At the DD-RSH-CAM level, a substitutional Ga impurity at the Ge site in ordered Ge₀.₂₅Si₀.₇₅ (P-4m2, No. 115) (ordered alloy) shows a nearest-neighbour distance d_NN of Ga (neighbour: Si), charge 0 of 2.39 Å and a Ga dopant offset from the lattice site at q = 0 of 0.02 Å.